Task: estimate the r2SCAN+U+rVV10 result for Tl₆MnCl₈ (space group No. 225).
Answer: saturation magnetisation μ_0M_s 0.12 T

Q: What does DFT (r2SCAN) give for PdAu₄Sn (space group No. 12)?
A: The electron occupation of the 4d subshell per palladium atom is 9.4, the palladium 4d band centre (filled states only, Fermi level at zero) is -2.60 eV, the electron occupation of the 5d subshell per gold atom is 9.7, the gold 5d band centre (filled states only, Fermi level at zero) is -4.62 eV, the electron occupation of the 5s subshell per tin atom is 1.6 and the tin 5s band centre (filled states only, Fermi level at zero) is -7.59 eV.

Task: estimate the DFT (r2SCAN) result for Na₅RhO₄ (space group No. 12).
Answer: mean-field estimate of the ordering temperature 16 K and T_CW -18 K

Task: estimate the DFT (r2SCAN) result for Pd₁₄PtZn (space group No. 38).
Answer: electronic DOS at the Fermi energy 1.19 per eV per atom

Q: What does DFT (r2SCAN) give for ScRuIrGa (space group F-43m)?
A: The mean Bader effective charge Q_B of Sc is 1.56 e, the mean Bader effective charge Q_B of Ru is -0.68 e, the mean Bader effective charge Q_B of Ir is -1.37 e and the mean Bader effective charge Q_B of Ga is 0.49 e.

Q: What does DFT (r2SCAN) give for LaPd4CuZn2 (space group R-3m)?
A: The La-site V_zz is -13.2 ×10²¹ V/m², the η of the EFG at La is 0.00, the magnitude of e²qQ/h at the La site is 65.8 MHz, the frequency of the uppermost La NQR line is 14.1 MHz, the Cu-site V_zz is 0.03 ×10²¹ V/m² and the Zn-site V_zz is 3.56 ×10²¹ V/m².

Q: What does DFT (r2SCAN) give for V3W3Si2 (space group R32)?
A: The real part of the relative permittivity at 633 nm is 8.0 and the ε_2 at 633 nm is 34.

Task: estimate the DFT (r2SCAN) result for RhSbF₆ (space group No. 225).
Answer: E_f -2.0 eV atom⁻¹

Q: What does hybrid DFT (HSE06) give for CaY₂F₈ (space group No. 8)?
A: The computed minimum direct band gap is 9.41 eV and the computed band gap with SOC is 9.36 eV.

Task: estimate the hybrid DFT (HSE06) result for NaAg₂IrBr₈ (space group No. 2).
Answer: computed minimum direct band gap 0.79 eV

Task: estimate the DFT (r2SCAN) result for Sc₈P₃NS₄ (space group No. 166).
Answer: volume-specific absorption cross-section σ_abs/V of a small sphere in H₂O (400–700 nm) 13 μm²/μm³ and volume-specific absorption cross-section σ_abs/V of a small sphere in H₂O (700–1350 nm) 20 μm²/μm³

Q: What does r2SCAN+U+rVV10 give for Fe₂H₂Br₇ (space group No. 1)?
A: The conduction-band effective mass at 5° from the c axis is 14 m₀ and the effective electron mass at 15° to the a* axis is 44 m₀.